DFT results

(Y, V) co-doped monoclinic ZrO2 (P21/c) with 6.25% Y and 6.25% V on the cation sites, fully relaxed, single Zr28Y2V2O64 SQS / r²SCAN+rVV10 (remark: not checked against measurements) / mean optical permittivity 5.01
Ir(111)-(2×2)-O (θ = 1/4, fcc sites), C atom (in C10H10Co2O4; bonded to O and 2 Co, and to Ir of the surface) of reacted dicobalt hexacarbonyl tert-butylacetylene (split into C10H10Co2O4 (on Ir), CO (on Ir and O) and CO2 (with O from the slab, with no bond to the surface)), coverage 0.98 × 10¹⁴ cm⁻² / r²SCAN ΔSCF on r²SCAN+rVV10 geometries (remark: not checked against measurements; other products may be lower) / core-level C 1s binding-energy shift (relative to C bonded to O and Co in gaseous CCTBA, a mean over 6 such atoms, after adding the adsorbate-free surface's work function) -2.11 eV / initial-state part of the C 1s shift (relative to C bonded to O and Co in gaseous CCTBA, a mean over 6 such atoms, after adding the adsorbate-free surface's work function) 0.71 eV / final-state (screening) part of the C 1s shift (relative to C bonded to O and Co in gaseous CCTBA, a mean over 6 such atoms, after adding the adsorbate-free surface's work function) -2.82 eV
ZrHfO4 in Pc, monoclinic, O-site C neighboring Hf-site W, polar orthorhombic phase, Hf and Zr in alternate (001) planes, charge -1, spin 1/2, on the O site with 1 Hf and 2 Zr at a mean 2.11 Å, about C1 symmetry, nucleus: Zr with 6 O at 2.05 to 2.25 Å and 1 C at 2.22 Å, 3.17 Å from the atom with the most spin / HSE06 (remark: hardly checked against measurements for such a metal; the isotropic part is numerically unsure by about 3 MHz; the isotropic part lacks core polarization) / isotropic ⁹¹Zr hyperfine coupling a 9.22 MHz
interstitial H near the interface of orthorhombic HfO2(100) on amorphous Al2O3, 1.5 Å into the orthorhombic HfO2 from interface 1, bonded to 1 Hf + 1 O at charge +1, bonded to 2 Hf at charge -1 / TASK (remark: one site in one model; shallow levels aren't counted) / stable charge with the Fermi level at the VBM of orthorhombic HfO2 1 e / stable charge with the Fermi level at the CBM of orthorhombic HfO2 -1 e
(Mg, W) co-doped monoclinic HfO2 (P21/c) with 6.25% Mg and 6.25% W on the cation sites, fully relaxed, single Hf28Mg2W2O64 SQS / r2SCAN / mean static permittivity (at fixed strain) 18.8 / lowest principal static permittivity (at fixed strain) 15.3 / middle principal static permittivity (at fixed strain) 19.8 / highest principal static permittivity (at fixed strain) 21.4
bare Cu(100) surface, surface Cu atom (bonded to 8 Cu, and to Cl and Zr of the adsorbate; 0.1 Å above the adsorbate-free surface's top heavy atom; one of 4 alike) beside intact adsorbed ZrCl4, coverage 0.99 × 10¹⁴ cm⁻² / r²SCAN on r²SCAN+rVV10 geometries / Bader charge of Cu (ground state) 0.14 e / Bader charge of Cu (with the core hole, counting its charge) 0.63 e
zinc-blende ZnS in F-43m, interstitial N, with the pure elements as reservoirs / r²SCAN with HSE06 band edges (remark: a lower state may be missing; not checked against measurements) / formation energy with Fermi level in mid gap 3.74 eV / most stable charge with Fermi level in mid gap 0.00 e
a free-standing (110) film of 4 cation layers cut from rutile (P42/mnm) TiO2, 2×1 cell, with 1 × (3 O replaced by 2 N) on each face per 38 Å² cell / one-shot HSE06 on r²SCAN+rVV10 orbitals and geometries (remark: not checked against measurements; the k-mesh can miss a band edge) / ionisation energy (mean of both faces) 7.19 eV
Ge(111), with one H on each top Ge atom, ordered monolayer of the alkene C12H7F17 (Ge-H* + R-CH=CH2 → Ge-CH2CH2R*, R = 1H,1H,2H,2H-perfluorodecyl), 3.61 molecules per nm², 2 per cell / r²SCAN+rVV10 on rev-vdW-DF2 geometries (remark: this kind of calculation missed its lab check; such changes were mostly too negative) / change in work function on coating (the step in the vacuum level, with no band bending) 1.00 eV
amorphous SiOCN containing 11 atomic percent hydrogen (modeled as Si40O40N18C10H14), reaction Si-C + CH3OH → Si-OCH3 + H-C of one molecule with one Si-C bond, for cleavage of one typical 1.88 Å bond between the Si under attack (bound to 2 O, 1 N, 1 C) and the departing C (bound to 2 H, 2 Si, at 106°, 106° and 129° to that bond) / r²SCAN+rVV10 (remark: this method missed its lab check on reaction energies; the glass is a bond-switching model) / reaction energy (from the free gas and the empty glass, negative if favourable) 0.27 eV
hexagonal GaN, Ga-site Be neighboring Ga-site Mn, charge -1, spin 2, about Cs symmetry, nucleus: Mn with 4 N at 1.92 to 2.04 Å, part of the defect and with the most spin / HSE06 / net spin on the atom (in its Voronoi cell) 3.852 electrons / net s spin on the atom (in its PAW sphere) 0.026 electrons / net p spin on the atom (in its PAW sphere) 0.044 electrons / net d spin on the atom (in its PAW sphere) 3.689 electrons
rutile SnO2, Sn-site Co, overall spin moment 2 μB when the defect charge is +1, 1 μB when it is 0 / r2SCAN (remark: the spin is unsure; one charge would lose its carrier to a band; from an extrapolated curve; such values missed their lab check) / relaxation energy (charge +1, from the geometry of charge 0) 0.51 eV / Huang Rhys factor (charge +1, from the geometry of charge 0) 10
one Pb atom on free-standing monolayer 1H-MoTe2 with one Mo vacancy, where it lands, in a periodic sheet of 62 atoms / r²SCAN+rVV10 / highest filled level relative to the vacuum (on the atom's side) -4.59 eV / lowest empty level relative to the vacuum (on the atom's side) -4.23 eV
bare α-Al2O3(1-102), etch step *OH + *OH → *O + H2O(g) (H2O forming from OH and a neighbouring OH; once the site has reacted with 2 HCl), 1.22 nm² cell / transition-state theory on rev-vdW-DF2//r²SCAN+rVV10 (remark: not checked against measurements; the initial surface may have a lower form; the products lie above the transition state) / log10 of the rate constant of crossing the barrier in s⁻¹ (25 °C) -9.2 / log10 of the rate constant of crossing the barrier in s⁻¹ (250 °C) 0.6 / log10 of the rate constant of crossing the barrier in s⁻¹ (600 °C) 5.8
the aqueous cleavage of the Si-N bond of Si(SiH3)3-NHSiH3 (a cluster model of silicon-rich nitride) by OH⁻, 3 further explicit waters, etchant at 1 mol/L, associative path / LC-ωPBE-D3(BJ)/SMD//B3LYP-D4 (remark: this method missed its lab check; the change with temperature is unreliable; ωB97M-V's Si-N barriers are far below those from measured etch rates) / log10 of the Eyring rate per bond in s⁻¹ (80 °C, 1 mol/L of etchant) 1.5
Si-O bond breaking by H2O, with assistance from HF, in the water-solvated Si(OSiH3)3-OH cluster model of SiO2, 3 extra explicit H2O, [etchant] = 1 M, associative alternative to the lowest pathway found / r²SCAN-D4/SMD//B3LYP-D4 (remark: this method missed its lab check) / Gibbs energy barrier at 25 °C (largest rise from the reactants or any minimum reached first) 71.9 kJ/mol
Mo(PF3)6* on the Si-terminated hexagonal MoSi2(10-11) surface / r²SCAN+rVV10//rev-vdW-DF2 (remark: the same calculation in rev-vdW-DF2 missed its lab check on binding energies) / harmonic free energy of adsorption at 10 Pa (200 °C) 0.79 eV / harmonic free energy of adsorption at 10 Pa (300 °C) 1.06 eV / harmonic free energy of adsorption at 10 Pa (400 °C) 1.34 eV
aluminum-substituted ZrO2 in the ferroelectric o-phase (Pca21) with a cation doping level of 6.25%, a compensating vacancy concentration of 1.56% of O sites and sequential dopant filling of adjacent (001) cation layers, zero external stress, Zr30Al2O63 periodic cell, one domain, index 1 for the long axis and 3 for the polar axis, pointing along P relative to fluorite / r²SCAN+rVV10 (remark: not checked against measurements) / piezoelectric constant d33 -2.3 pm/V / piezoelectric constant d31 -4.2 pm/V / piezoelectric constant d32 -2.4 pm/V / piezoelectric constant d15 -4.4 pm/V / piezoelectric constant d24 8.8 pm/V / piezoelectric constant d33,f of a clamped film (along c) -4.16 pm/V
amorphous In-Ga-Zn oxide (In:Ga:Zn = 2:1:2), In atom (with a share of the trapped electrons; neighbours O at 2.16, 2.19 and 2.21 Å; nearest metal Zn at 2.59 Å; 1.94 Å from the defect) at an O vacancy with one H 3.5 Å away (charge -1; as H on metal; the missing O was bonded to 1 In, 1 Ga and 1 Zn; the metals nearest to the vacant site are Zn at 1.7 Å, In at 1.9 Å, In at 2.4 Å, Zn at 3.3 Å and In at 3.4 Å) / LAK on r²SCAN geometries (remark: such values missed their lab check, which had only other elements; a learned potential made the glass; it may ionize in a larger cell; metals trap two of the electrons, and in HSE06 such forms are almost never as stable as charge +1) / quadrupole coupling C_Q of ¹¹⁵In -262 MHz / field-gradient asymmetry η 0.20
bare θ-TaN(0001), ending in Ta, surface Ta atom (bonded to 3 N, and to F and Mo of the adsorbate; 0.1 Å above the adsorbate-free surface's top heavy atom) beside reacted MoF6 (split into F4Mo (on Ta) and 2 × F (on Ta)), coverage 1.12 × 10¹⁴ cm⁻² / r²SCAN ΔSCF on r²SCAN+rVV10 geometries (remark: its lab check passed, but had no case like this; the surface is metastable, as it has a lower form; its calibration, in a metal, may not carry over; other products may be lower) / core-level Ta 4f7/2 binding energy (from the Fermi level, calibrated to one measured line) 22.94 eV
GaN (hexagonal, P63mc) with 2.78% Sc occupancy on the Ga site (1.2×10²¹ cm⁻³), periodically repeated neutral dopants, lattice constants fixed at the undoped r2SCAN values, no SOC / LAK on r²SCAN geometries (remark: the same calculation in HSE06 missed its lab check) / computed change in the band gap on doping (between the host-like band edges) 0.108 eV
bare W(110), Al atom (in AlCl2; bonded to 2 Cl, and to 4 W of the surface) of the adsorbed product of the step AlCl3 → AlCl2* + Cl*, coverage 0.88 per nm² / RPBE ΔSCF on r²SCAN+rVV10 geometries (remark: not checked against measurements; the product may have lower forms) / core-level Al 2p3/2 binding-energy shift (relative to Al bonded to 3 Cl in gaseous AlCl3, after adding the adsorbate-free surface's work function) -4.71 eV
Pca2₁ HfO2 with La on 3.12% and P on 3.12% of the cation sites, σ = 0, Hf30LaPO64 SQS (one configuration), monodomain, direction 1 = longest axis, direction 3 = +P defined from the fluorite structure / r²SCAN+rVV10 (remark: not checked against measurements) / piezoelectric constant e33 -1.23 C/m² / piezoelectric constant e31 -1.67 C/m² / piezoelectric constant e32 -1.34 C/m² / piezoelectric constant e15 -0.16 C/m² / piezoelectric constant e24 0.65 C/m²
[Y(C10H12N2O8)(H2O)2]- in aqueous media, dodecahedral, singlet, ligand bound by 2 amine N and 4 carboxyl O; ligand, in any protonation state: ethylenediaminetetraacetate / ωB97M-V/SMD//B3LYP-D4 with no outer waters / HOMO energy -9.671 eV / LUMO energy (may be a diffuse state) 0.678 eV / continuum solvation energy -373.9 kJ/mol / dipole moment (about the center of mass) 0.55 D
HfF4 surface with (100) orientation, ligand transfer F* + BF2Cl → Cl* + BF3, which hands Cl to a top Hf atom (originally bonded to 6 F), surface area of 1.52 nm² per cell / HSE06-D3(BJ)//r²SCAN+rVV10 (remark: not checked against measurements) / energy of the most strongly bound state found (relative to the separated reactants) -1.10 eV / reaction energy (from the most strongly bound state found to the separated products) 0.64 eV
HfF2* → HfF* + F* on Si-terminated HfSi(210) (b < c < a) / rev-vdW-DF2 (remark: the barrier may be too low, as DFT didn't follow the whole path) / Hf-F distance in the transition state (breaking bond) 4.15 Å / magnitude of the transition state's imaginary frequency (rigid slab) 90 cm-1 / net Bader charge on the adsorbate in the transition state -0.28 e / zero-point correction to the forward barrier -0.02 eV
amorphous Ga-Zn-O with Ga:Zn = 5:1, Ga atom (bonded to 5 O; 3.84 Å from the defect) at an O vacancy holding one H (charge -1; as H on metal; the missing O was bonded to 2 Ga and 1 Zn; nearest metals Ga at 1.4 Å, Ga at 1.8 Å, Zn at 2.8 Å, Ga at 3.2 Å and Ga at 3.3 Å) / HSE06 on r²SCAN geometries (remark: such values missed their lab check; a learned potential made the glass; metals trap two of the electrons) / quadrupole coupling C_Q of ⁷¹Ga -11.1 MHz
gas-phase abstraction Sc(acac)3 + H → Sc(CH3C(O)CHC(CH2)O)(acac)2 + H2, acac: acetylacetonate / ωB97M-V//ωB97X-D3(BJ) (remark: this method missed its lab check on transition metals' reaction enthalpies) / reaction enthalpy at 298 K -36.5 kJ/mol / Gibbs energy of reaction at 100 °C and 1 bar -47.5 kJ/mol / Gibbs energy of reaction at 200 °C and 1 bar -50.8 kJ/mol / Gibbs energy of reaction at 300 °C and 1 bar -54.3 kJ/mol / Gibbs energy of reaction at 400 °C and 1 bar -57.9 kJ/mol
homogeneous gas-phase protolytic reaction between W(CH3)6 and HCOOH producing W(HCOO)(CH3)5 and CH4 / transition-state theory with Eckart tunneling on PW6B95-D3(BJ)//ωB97X-D3(BJ) (remark: the same calculation in ωB97M-V missed its lab check on rates) / log10 of the rate constant in cm³ molecule⁻¹ s⁻¹ (100 °C, high-pressure limit) -18.7 / log10 of the rate constant in cm³ molecule⁻¹ s⁻¹ (200 °C, high-pressure limit) -18.2 / log10 of the rate constant in cm³ molecule⁻¹ s⁻¹ (300 °C, high-pressure limit) -17.9 / log10 of the rate constant in cm³ molecule⁻¹ s⁻¹ (400 °C, high-pressure limit) -17.6
CHCCHCH2CHC_ads on platinum (111) / optB88-vdW//rev-vdW-DF2 (remark: the same calculation in rev-vdW-DF2 missed its lab check) / formation energy (against CH4(g) and H2(g)) 5.97 eV
amorphous In-Ga oxide (In:Ga = 1:2), In atom (with a share of the trapped electrons; neighbours O at 2.10, 2.10 and 2.19 Å; nearest metal Ga at 2.67 Å; 1.67 Å from the defect) at an O vacancy (charge 0; the missing O was bonded to 1 In and 2 Ga; nearest metals In at 1.7 Å, Ga at 1.8 Å, Ga at 2.8 Å, Ga at 3.1 Å and In at 3.3 Å) / HSE06 ΔSCF on r²SCAN geometries (remark: not checked against measurements; a learned potential made the glass; includes a lasting rearrangement of the glass) / core-level In 3d binding-energy shift (relative to its element's mean in the defect-free film) -0.01 eV
t-phase HfO2 (space group P42/nmc) with 6.25 cation% Y and 3.12 cation% W, fully relaxed, single Hf29Y2WO64 SQS / r²SCAN+rVV10 (remark: the tetragonal cell is distorted, and is tetragonal only on average) / mean Born effective charge of Y 3.99 e / mean Born effective charge of Hf 5.27 e / mean Born effective charge of W 6.22 e / mean Born effective charge of O -2.61 e